ordered Hf0.5Ti0.5S2 (No. 164) by r²SCAN+D3(BJ) (remark: without LO-TO splitting) => highest-frequency Γ mode without LO–TO splitting 368 cm⁻¹
ordered CoCl1.5I1.5 (No. 38) by PBE => hole conductivity effective mass (directional harmonic mean) 2.124 m0
In2AlAs3 (P3m1) by SevenNet-l3i5 (machine-learned potential) (remark: without LO-TO splitting) => highest-frequency Γ mode without LO–TO splitting 320 cm⁻¹
KLaHfBiO6 (No. 216) by MS2 => DOS near E_F (about ±0.2 eV) 0.211 states/eV per atom
NaLiTa2O6 (No. 123) by SevenNet-0 (machine-learned potential) => volume 12.5 Å³ per atom
NiAs-type CrSb, 2.5 GPa by LDA => unit-cell parameter a 3.866 Å, c-axis lattice parameter 5.580 Å, density ρ 7.992 g/cc, mean nearest-neighbour (NN) spacing 2.632 Å, minimum distance from Sb to its nearest neighbors 2.632 Å, longest center-to-vertex distance in the Sb coordination polyhedron 2.632 Å [experiment: CrSb (NiAs type, P63/mmc) at ambient pressure: a = 4.11, c = 5.44 Å; CrSb (hexagonal, P63/mmc) at ambient pressure: density = 7.08 g/cm³]
Ba3SnTi2O9 (No. 123) by PBEsol => volume 13.0 Å³ per atom
ordered AlP0.375As0.625 (No. 8), ordered Cm structure with 50% unlike-atom pairs by PBE => density ρ 3.154 g/cc, mean nearest-neighbour (NN) spacing 2.423 Å, unit-cell parameter a 26.16 Å, unit-cell edge length b 3.994 Å, c-axis lattice parameter 6.912 Å, angle between the a and c axes of the conventional cell 95.02 deg